crystal, symmetry, system, method, remark, result
3C-CSi, F-43m, "Li interstitial, +1 charge state, 1 × 10²⁰ defects per cm³, at 300 K within the relaxation time approximation, excluding scattering by free carriers", r2SCAN + T-matrix and Boltzmann transport, this method missed its lab check on dopants that give free carriers; the defect's scattering is probably a little low; may not be converged in the phonon mesh, phonon frequency f_50 at 50% of the accumulated κ_ph 4.5 THz; mean free path below which phonons carry 50% of the heat 770 nm
cubic diamond (C), -, "substitutional In, 300 K, defect conc. 1E20/cm3, q = +1, 2 unpaired e⁻, relaxation-time approx., excl. free-carrier scattering", r2SCAN + T-matrix and Boltzmann transport, "this method missed its lab check on dopants that give free carriers; leaves out scattering by the defect's spin or reorientation; rough, as its spin state depends on the k-points", phonon frequency f_50 at 50% of the accumulated κ_ph 11 THz; mean free path below which phonons carry 50% of the heat 99 nm
beta-Ga2O3, C2/m, "In dopant on a Ga site, oct. Ga site, uncharged, defect conc. 1E20/cm³, temp. 300 K, relaxation-time approx.", PBEsol (partly with r2SCAN force constants) + T-matrix and Boltzmann transport, the same calculation in r2SCAN missed its lab check, phonon frequency f_50 at 50% of the accumulated κ_ph 2.1 THz; mean free path below which phonons carry 50% of the heat 73 nm
wurtzite AlN, P63mc, "Be dopant on an Al site, -1 charge state, 1 × 10²⁰ defects per cm³, at 300 K within the relaxation time approximation, excluding scattering by free carriers", r2SCAN + T-matrix and Boltzmann transport, this method missed its lab check on dopants that give free carriers; the defect's scattering is probably a little low, phonon frequency f_50 at 50% of the accumulated κ_ph 4.4 THz; mean free path below which phonons carry 50% of the heat 410 nm
zinc-blende GaP, F-43m, "Hf on Ga's site, charge +1, no free-carrier scattering, 1e20 defects/cm³, 300 K, relaxation-time approximation", r2SCAN + T-matrix and Boltzmann transport, this method missed its lab check on dopants that give free carriers; the defect's scattering is probably a little low, phonon frequency f_50 at 50% of the accumulated κ_ph 1.3 THz; mean free path below which phonons carry 50% of the heat 400 nm
GaInO4Zn, R3m, "As dopant on an In site, ordered host, 1×10²⁰ defects per cm³ in charge state +2, at 300 K, within the RTA, excluding free-carrier scattering", PBEsol (partly with r2SCAN force constants) + T-matrix and Boltzmann transport, "the same calculation in r2SCAN missed its lab check on dopants that give free carriers; the defect's scattering is probably a little low; the real, disordered material conducts heat much less well", phonon frequency f_50 at 50% of the accumulated κ_ph 1.4 THz; mean free path below which phonons carry 50% of the heat 240 nm
zinc blende InP, -, "F interstitial, -1 charge state, 1 × 10²⁰ defects per cm³, at 300 K within the relaxation time approximation, excluding scattering by free carriers", HSE06 (partly with r2SCAN force constants) + T-matrix and Boltzmann transport, the same calculation in r2SCAN missed its lab check on dopants that give free carriers; the defect's scattering is probably a little low, phonon frequency f_50 at 50% of the accumulated κ_ph 1.4 THz; mean free path below which phonons carry 50% of the heat 520 nm
cubic AsB, -, "RTA, 300 K", PBEsol (partly with r2SCAN force constants) + Boltzmann transport (3- and 4-phonon and isotope scattering), -, phonon frequency f_10 at 10% of the accumulated κ_ph 2.7 THz; phonon frequency f_50 at 50% of the accumulated κ_ph 5.4 THz; phonon frequency f_90 at 90% of the accumulated κ_ph 7.0 THz
hexagonal GaN, -, "Cu dopant on a Ga site, net charge -1, 1 unpaired e⁻, 1E20 defects/cc, temperature 300 K, relaxation-time approx., free-carrier scattering omitted", r2SCAN + T-matrix and Boltzmann transport, this method missed its lab check on dopants that give free carriers; the defect's scattering is probably a little low; leaves out scattering by the defect's spin or reorientation, phonon frequency f_50 at 50% of the accumulated κ_ph 4.7 THz; mean free path below which phonons carry 50% of the heat 110 nm
zinc blende AsGa, -, "Y dopant on a Ga site, neutral defects, 1 × 10²⁰ cm⁻³, 300 K, RTA", r2SCAN + T-matrix and Boltzmann transport, this method missed its lab check, phonon frequency f_50 at 50% of the accumulated κ_ph 2.2 THz; mean free path below which phonons carry 50% of the heat 89 nm
MgO, Fm-3m, "Hf on Mg's site, charge +2, no free-carrier scattering, 1e20 defects/cm³, 300 K, relaxation-time approximation", HSE06 (partly with r2SCAN force constants) + T-matrix and Boltzmann transport, the same calculation in r2SCAN missed its lab check on dopants that give free carriers; the defect's scattering is probably a little low, phonon frequency f_50 at 50% of the accumulated κ_ph 6.7 THz; mean free path below which phonons carry 50% of the heat 21 nm